Computed values

| compound | symmetry | case | method | result | experiment |
|---|---|---|---|---|---|
| In<sub>2</sub>PSb | P-4m2 | at 6 GPa | DFT-HSE06 | theoretical electronic band gap 0.00 eV | - |
| MnNaPO<sub>5</sub> | P-1 | +3% shear strain between [001] and [010] | PET-OMat-S (machine-learned potential) | E<sub>strain</sub> 0.957 meV/atom; shear stress τ 0.952 GPa | - |
| W-Co-Ni compound WCo<sub>2</sub>Ni | P4/mmm | +2.4% uniaxial strain along [001], other dimensions held | SevenNet-0 (machine-learned potential) | E<sub>strain</sub> 7.066 meV/atom; stress along the uniaxial loading direction (positive for tension) 7.808 GPa | - |
| Cr-Pt compound CrPt | P4/mmm | - | DFT-r2SCAN | volume per atom 14.4 Å3/atom | - |
| orthorhombic TiBaO<sub>3</sub> | - | +1.5% shear strain between [010] and [100] | HSE06+BSE | E<sub>b</sub> (lowest direct exciton) 0.453 eV; E<sub>X</sub> (lowest bright state) 3.906 eV; BSE refractive index at 589 nm 2.378 | unstrained TiBaO3 (orthorhombic, Amm2): refractive index = 2.395 (at 589 nm, least principal value) |
| Fe | Fm-3m | +1% uniaxial strain along [111] | PBEsol+SOC | mean density of states in a window of roughly ±0.2 eV centred on E<sub>F</sub> 1.654 states/eV per atom; maximum absolute m<sub>orb</sub> over all atomic sites 0.010 μB | - |
| Hf-Cu-Al compound Hf<sub>4</sub>CuAl | P4/mmm | - | DFT-PBEsol | heat of formation -0.19 eV atom⁻¹ | - |
| Ga<sub>2</sub>BN<sub>3</sub> | Imm2 | at 10 GPa | GW (G0W0@HSE06) | theoretical lowest direct band-gap energy E<sub>dir</sub> 4.928 eV | - |
| W<sub>4</sub>TiSi<sub>3</sub>C<sub>8</sub> | P3m1 | - | PET-MAD-S 1.6 (machine-learned potential) | min. optical phonon freq. at Γ (imag. as negative) 41.72 cm⁻¹ | - |
| KAuTeSe2 | C2/c | - | PET-OMat-S+D3(BJ) (machine-learned potential) | heat of formation -0.44 eV atom⁻¹ | - |
| tetragonal Hg4SeSTe2 | #82 | - | Stillinger-Weber (force field) | modulus of rigidity (Hill average) 16.78 GPa; Hill-averaged Young's modulus 45.22 GPa; C11 66.42 GPa; C12 41.53 GPa; C13 40.65 GPa; C33 65.27 GPa | - |
| KLaZr<sub>2</sub>O<sub>6</sub> (potassium lanthanum zirconium oxide) | P4/mmm | - | DFT-r2SCAN | C33 348.8 GPa; C44 71.92 GPa; ν (Hill average) 0.275; v<sub>L</sub> (polycrystal) 7.331 km s⁻¹; transverse sound velocity v<sub>t</sub> of the polycrystalline aggregate 4.082 km s⁻¹; θ<sub>D</sub>^el 560.0 K | - |